Calculated properties

## initially bare NiSi(010) surface (Pnma, shortest axis b) at an adsorbed S coverage of 3.5 nm⁻², reaction H2S(g) → S(surface) + H2(g), A = 1.13 nm² per surface cell
r2SCAN+rVV10 results
remark: not checked against measurements; a rebuilt layer, which a real surface needn't reach; the starting surface has a lower form
mean reaction energy (from zero up to this coverage): -2.03 eV

## EtSH adsorbed on fluorinated α-Al2O3(0001), with 5.1 terminal F and 5.1 bridging F per nm², non-dissociative adsorption, θ = 0.73 nm⁻²
r2SCAN+rVV10 results
deformation energy of the surface: 0.94 eV
deformation energy of the adsorbate: 0.02 eV
interaction energy of the deformed adsorbate and surface: -2.02 eV
nonlocal dispersion term of the adsorption energy: -0.27 eV

## CuAu-I ordered InGaAs2 (P-4m2), Ir on Ga's site, an ordered alloy, in its lowest form at each charge
DD-r2SCAN results
remark: the spin is unsure; not checked against measurements
relaxation volume (charge 0): -3.0 Å³
slope of the formation energy with tensile biaxial strain in the (001) plane (charge 0): -50 meV/%
slope of the formation energy with tensile strain under uniaxial stress along [100] of the tetragonal cell (charge 0): -25 meV/%

## zinc-blende ZnS (F-43m), interstitial Ta
r2SCAN with HSE06 band edges results
remark: a lower state may be missing; spin-orbit coupling matters here, and is left out; less sure for a partly filled d or f shell; an unsure finite-size correction; the host's gap may be too narrow
transition level above valence band (+3/+2): 0.72 eV
transition level below conduction band (+3/+2): 2.66 eV

## niobium trialuminide (NbAl3) (I4/mmm), vacancy-mediated migration of osmium, substituting for Al, as a complex with a vacant Al site
optB86b-vdW on r2SCAN geometries results
remark: not checked against measurements; activation energies built on it missed their lab check
migration barrier (within the (001) plane): 1.21 eV
upper bound on the migration barrier (in all three dimensions): 1.53 eV
top of the highest hop in which the guest moves (above the lowest guest-vacancy pair): 1.21 eV

## Sc-doped antipolar orthorhombic Pbca HfO2 with 12.5% Sc on the cation sites and 3.12% charge-compensating O vacancies on the O sites, in-plane lattice fixed to the polar phase's (111) plane at 0% biaxial strain, most stable orientation of this phase, one Hf28Sc4O62 special quasirandom structure
r2SCAN+rVV10 results
remark: not checked against measurements
energy relative to the polar Pca21 film: -9.8 meV per formula unit

## thermal atomic layer deposition of CoAl by sequential pulses of CoH(PF3)4 and AlH3(N(CH3)3) on the Al/Co-terminated CoAl(110) surface, doses: 10 Pa for 2 s then 100 Pa for 10 s, with 5 s purges
a mean-field microkinetic model on optB88-vdW//rev-vdW-DF2 (worse than guessing on published processes) results
remark: this model missed its lab check; growth from the precursor alone may be false; the cycles deposit an excess of the co-reactant's metal, with solid AlN favoured; the co-reactant alone keeps depositing its own metal; not yet steady
net Co growth per cycle (300 °C): 0.034 atoms/nm²

## pristine (0001) facet of β-phase Si3N4, intact adsorbed Si2H6, at a coverage of 0.67/nm²
r2SCAN on r2SCAN+rVV10 geometries results
remark: the surface is metastable, as it has a lower form; at best metastable, as a reacted form is lower
shift of the vacuum level by the adsorbate (relative to the adsorbate-free surface): -0.47 eV